Simulation summary

Crystal & Symmetry & System & Functional & Remark & Result \\
\hline
tetragonal TaPd & P4/nmm & r2SCAN-relaxed structure & r2SCAN + Boltzmann transport with a constant mean free path & this method missed its lab check; so anisotropic that a polycrystal's value can lie far from the mean & Hall carrier concentration n$_H$ at 295 K (from the magnitude of the mean R$_H$) 55.4 ×10²² cm⁻³; Hall mobility μ$_H$ at 295 K per nanometer of mean free path 0.0933 cm2/V·s \\
YCu2Ge2 & I4/mmm & r2SCAN structure & LAK + Boltzmann transport with a constant mean free path & the same calculation in r2SCAN missed its lab check & Hall carrier concentration n$_H$ at 295 K (from the magnitude of the mean R$_H$) 1.91 ×10²² cm⁻³; Hall mobility μ$_H$ at 295 K per nanometer of mean free path 1.78 cm2/V·s \\
L21 ScPt$_2$In & - & r2SCAN-relaxed structure & PBEsol + Boltzmann transport with a constant mean free path & the same calculation in r2SCAN missed its lab check; the lattice has imaginary phonons at 295 K in one or more functionals & Hall carrier concentration n$_H$ at 295 K (from the magnitude of the mean R$_H$) 14.7 ×10²² cm⁻³; Hall mobility μ$_H$ at 295 K per nanometer of mean free path 0.438 cm2/V·s \\
rhombohedral Sr$_2$N & R$\bar{3}$m & r2SCAN-relaxed structure & r2SCAN + Boltzmann transport with a constant mean free path & this method missed its lab check; without dispersion, so weakly bound layers or chains may lie too far apart; so anisotropic that a polycrystal's value can lie far from the mean & Hall carrier concentration n$_H$ at 295 K (from the magnitude of the mean R$_H$) 1.58 ×10²² cm⁻³; Hall mobility μ$_H$ at 295 K per nanometer of mean free path 1.06 cm2/V·s \\
LuPdSn & P-62m & r2SCAN structure & r2SCAN + Boltzmann transport with a constant mean free path & this method missed its lab check; so anisotropic that a polycrystal's value can lie far from the mean & Hall carrier concentration n$_H$ at 295 K (from the magnitude of the mean R$_H$) 0.712 ×10²² cm⁻³; Hall mobility μ$_H$ at 295 K per nanometer of mean free path 4.01 cm2/V·s \\
hcp Pb & P6$_3$/mmc & r2SCAN-relaxed structure & LAK + Boltzmann transport with a constant mean free path & the same calculation in r2SCAN missed its lab check & Hall carrier concentration n$_H$ at 295 K (from the magnitude of the mean R$_H$) 15.3 ×10²² cm⁻³; Hall mobility μ$_H$ at 295 K per nanometer of mean free path 0.471 cm2/V·s \\
tetragonal Zr$_3$Te & I$\bar{4}$ & r2SCAN-relaxed structure & r2SCAN + spin-orbit coupling + Boltzmann transport with a constant mean free path & the same calculation in r2SCAN missed its lab check & Hall carrier concentration n$_H$ at 295 K (from the magnitude of the mean R$_H$) 6.73 ×10²² cm⁻³; Hall mobility μ$_H$ at 295 K per nanometer of mean free path 0.216 cm2/V·s \\
orthorhombic CaPdIn$_4$ & Cmcm & r²SCAN meta-GGA geometry, axes labelled b, c, a from longest to shortest & r2SCAN + Boltzmann transport with a constant mean free path & this method missed its lab check & Hall carrier concentration n$_H$ at 295 K (from the magnitude of the mean R$_H$) 3.32 ×10²² cm⁻³; Hall mobility μ$_H$ at 295 K per nanometer of mean free path 1.15 cm2/V·s \\
Ta3B4 & Immm & r2SCAN structure, axes a < b < c & r2SCAN + spin-orbit coupling + Boltzmann transport with a constant mean free path & the same calculation in r2SCAN missed its lab check & Hall carrier concentration n$_H$ at 295 K (from the magnitude of the mean R$_H$) 4.94 ×10²² cm⁻³; Hall mobility μ$_H$ at 295 K per nanometer of mean free path 1.12 cm2/V·s \\
hexagonal LaPdCd & P$\bar{6}$2m & r2SCAN-relaxed structure & PBEsol + Boltzmann transport with a constant mean free path & the same calculation in r2SCAN missed its lab check & Hall carrier concentration n$_H$ at 295 K (from the magnitude of the mean R$_H$) 4.00 ×10²² cm⁻³; Hall mobility μ$_H$ at 295 K per nanometer of mean free path 0.877 cm2/V·s \\
LaRhGe2 & Cmcm & r2SCAN structure, axes c < a < b & HSE06 + Boltzmann transport with a constant mean free path & the same calculation in r2SCAN missed its lab check; so anisotropic that a polycrystal's value can lie far from the mean & Hall carrier concentration n$_H$ at 295 K (from the magnitude of the mean R$_H$) 3.32 ×10²² cm⁻³; Hall mobility μ$_H$ at 295 K per nanometer of mean free path 1.26 cm2/V·s \\
tetragonal LaPtGe & I4$_1$md & r2SCAN-relaxed structure & r2SCAN + spin-orbit coupling + Boltzmann transport with a constant mean free path & the same calculation in r2SCAN missed its lab check & Hall carrier concentration n$_H$ at 295 K (from the magnitude of the mean R$_H$) 4.05 ×10²² cm⁻³; Hall mobility μ$_H$ at 295 K per nanometer of mean free path 0.686 cm2/V·s \\
hexagonal Y$_5$Si$_3$C & P6$_3$/mcm & r2SCAN-relaxed structure & PBEsol + Boltzmann transport with a constant mean free path & the same calculation in r2SCAN missed its lab check; so anisotropic that a polycrystal's value can lie far from the mean & Hall carrier concentration n$_H$ at 295 K (from the magnitude of the mean R$_H$) 3.34 ×10²² cm⁻³; Hall mobility μ$_H$ at 295 K per nanometer of mean free path 0.691 cm2/V·s \\
LiSr2Ge3 & Pnnm & r2SCAN structure, axes c < a < b & r2SCAN + Boltzmann transport with a constant mean free path & this method missed its lab check; so anisotropic that a polycrystal's value can lie far from the mean; numerically unsure, as it hardly conducts in one direction & Hall carrier concentration n$_H$ at 295 K (from the magnitude of the mean R$_H$) 0.390 ×10²² cm⁻³ \\
orthorhombic SrAg$_2$ & Imma & r²SCAN geometry, a < b < c setting & PBEsol + Boltzmann transport with a constant mean free path & the same calculation in r2SCAN missed its lab check & Hall carrier concentration n$_H$ at 295 K (from the magnitude of the mean R$_H$) 1.80 ×10²² cm⁻³; Hall mobility μ$_H$ at 295 K per nanometer of mean free path 1.90 cm2/V·s \\
L12 ZrRh3 & Pm-3m & r2SCAN structure & HSE06 + Boltzmann transport with a constant mean free path & the same calculation in r2SCAN missed its lab check & Hall carrier concentration n$_H$ at 295 K (from the magnitude of the mean R$_H$) 4.60 ×10²² cm⁻³; Hall mobility μ$_H$ at 295 K per nanometer of mean free path 1.69 cm2/V·s \\
hexagonal ScZn$_2$ & P6$_3$/mmc & r2SCAN-relaxed structure & r2SCAN + Boltzmann transport with a constant mean free path & this method missed its lab check; the bands' parts of the mean Hall coefficient nearly cancel, so unequal scattering could change even its sign & Hall carrier concentration n$_H$ at 295 K (from the magnitude of the mean R$_H$) 4.04 ×10²² cm⁻³; Hall mobility μ$_H$ at 295 K per nanometer of mean free path 1.06 cm2/V·s \\
YNiAl3 & Pnma & r2SCAN structure, axes b < a < c & HSE06 + Boltzmann transport with a constant mean free path & the same calculation in r2SCAN missed its lab check; so anisotropic that a polycrystal's value can lie far from the mean & Hall carrier concentration n$_H$ at 295 K (from the magnitude of the mean R$_H$) 2.15 ×10²² cm⁻³; Hall mobility μ$_H$ at 295 K per nanometer of mean free path 1.51 cm2/V·s \\
SrCu2Sn2 & C2/m & r2SCAN structure, axes b < c < a & r2SCAN + Boltzmann transport with a constant mean free path & this method missed its lab check & Hall carrier concentration n$_H$ at 295 K (from the magnitude of the mean R$_H$) 2.78 ×10²² cm⁻³; Hall mobility μ$_H$ at 295 K per nanometer of mean free path 1.43 cm2/V·s \\
Pd5AlI2 & I4/mmm & r2SCAN structure & PBEsol + Boltzmann transport with a constant mean free path & the same calculation in r2SCAN missed its lab check; without dispersion, so weakly bound layers or chains may lie too far apart; so anisotropic that a polycrystal's value can lie far from the mean & Hall carrier concentration n$_H$ at 295 K (from the magnitude of the mean R$_H$) 1.36 ×10²² cm⁻³; Hall mobility μ$_H$ at 295 K per nanometer of mean free path 1.15 cm2/V·s \\
TaIr & Pmma & r2SCAN structure, axes b < c < a & r2SCAN + Boltzmann transport with a constant mean free path & this method missed its lab check; the bands' parts of the mean Hall coefficient nearly cancel, so unequal scattering could change even its sign & Hall carrier concentration n$_H$ at 295 K (from the magnitude of the mean R$_H$) 16.1 ×10²² cm⁻³; Hall mobility μ$_H$ at 295 K per nanometer of mean free path 0.436 cm2/V·s \\
orthorhombic LuNiAl$_4$ & Cmcm & r²SCAN meta-GGA geometry, axes labelled b, c, a from longest to shortest & LAK + Boltzmann transport with a constant mean free path & the same calculation in r2SCAN missed its lab check; so anisotropic that a polycrystal's value can lie far from the mean & Hall carrier concentration n$_H$ at 295 K (from the magnitude of the mean R$_H$) 4.00 ×10²² cm⁻³; Hall mobility μ$_H$ at 295 K per nanometer of mean free path 0.960 cm2/V·s \\
Sr2Au6Ga3 & R-3c & r2SCAN structure & HSE06 + Boltzmann transport with a constant mean free path & the same calculation in r2SCAN missed its lab check & Hall carrier concentration n$_H$ at 295 K (from the magnitude of the mean R$_H$) 0.651 ×10²² cm⁻³; Hall mobility μ$_H$ at 295 K per nanometer of mean free path 3.44 cm2/V·s \\
tetragonal Y$_2$MgGe$_2$ & P4/mbm & r2SCAN-relaxed structure & LAK + Boltzmann transport with a constant mean free path & the same calculation in r2SCAN missed its lab check & Hall carrier concentration n$_H$ at 295 K (from the magnitude of the mean R$_H$) 1.54 ×10²² cm⁻³; Hall mobility μ$_H$ at 295 K per nanometer of mean free path 1.16 cm2/V·s \\
tetragonal Sc$_3$MgRu$_2$ & P4/mmm & r2SCAN-relaxed structure & r2SCAN + spin-orbit coupling + Boltzmann transport with a constant mean free path & the same calculation in r2SCAN missed its lab check & Hall carrier concentration n$_H$ at 295 K (from the magnitude of the mean R$_H$) 2.10 ×10²² cm⁻³; Hall mobility μ$_H$ at 295 K per nanometer of mean free path 2.39 cm2/V·s \\
CsCl-type OsSi & - & r2SCAN-relaxed structure & HSE06 + Boltzmann transport with a constant mean free path & the same calculation in r2SCAN missed its lab check; the mean Hall coefficient's sign depends on the scattering that is assumed & Hall carrier concentration n$_H$ at 295 K (from the magnitude of the mean R$_H$) 28.9 ×10²² cm⁻³; Hall mobility μ$_H$ at 295 K per nanometer of mean free path 0.139 cm2/V·s \\
MoSi2-type Au$_2$Al & - & r2SCAN-relaxed structure & LAK + Boltzmann transport with a constant mean free path & the same calculation in r2SCAN missed its lab check; the lattice has imaginary phonons at 295 K in one or more functionals & Hall carrier concentration n$_H$ at 295 K (from the magnitude of the mean R$_H$) 3.71 ×10²² cm⁻³; Hall mobility μ$_H$ at 295 K per nanometer of mean free path 1.52 cm2/V·s \\
rocksalt LaTe & Fm$\bar{3}$m & r2SCAN-relaxed structure & LAK + Boltzmann transport with a constant mean free path & the same calculation in r2SCAN missed its lab check; without dispersion, so weakly bound layers or chains may lie too far apart & Hall carrier concentration n$_H$ at 295 K (from the magnitude of the mean R$_H$) 1.86 ×10²² cm⁻³; Hall mobility μ$_H$ at 295 K per nanometer of mean free path 2.40 cm2/V·s \\
ScGe2 & Cmcm & r2SCAN structure, axes c < a < b & r2SCAN + Boltzmann transport with a constant mean free path & this method missed its lab check; so anisotropic that a polycrystal's value can lie far from the mean & Hall carrier concentration n$_H$ at 295 K (from the magnitude of the mean R$_H$) 3.14 ×10²² cm⁻³; Hall mobility μ$_H$ at 295 K per nanometer of mean free path 1.55 cm2/V·s \\
tetragonal Nb$_5$Pd$_4$As$_4$ & I4/m & r2SCAN-relaxed structure & PBEsol + Boltzmann transport with a constant mean free path & the same calculation in r2SCAN missed its lab check & Hall carrier concentration n$_H$ at 295 K (from the magnitude of the mean R$_H$) 2.26 ×10²² cm⁻³; Hall mobility μ$_H$ at 295 K per nanometer of mean free path 1.09 cm2/V·s \\
orthorhombic BaRh$_3$Pb$_6$ & Cmcm & r2SCAN-optimized geometry with lattice parameters c < a < b & HSE06 + Boltzmann transport with a constant mean free path & the same calculation in r2SCAN missed its lab check; the mean Hall coefficient's sign depends on the scattering that is assumed; so anisotropic that a polycrystal's value can lie far from the mean & Hall carrier concentration n$_H$ at 295 K (from the magnitude of the mean R$_H$) 1.92 ×10²² cm⁻³; Hall mobility μ$_H$ at 295 K per nanometer of mean free path 1.25 cm2/V·s \\
cubic LuPb$_3$ & Pm$\bar{3}$m & r2SCAN-relaxed structure & PBEsol + Boltzmann transport with a constant mean free path & the same calculation in r2SCAN missed its lab check & Hall carrier concentration n$_H$ at 295 K (from the magnitude of the mean R$_H$) 2.02 ×10²² cm⁻³; Hall mobility μ$_H$ at 295 K per nanometer of mean free path 3.08 cm2/V·s \\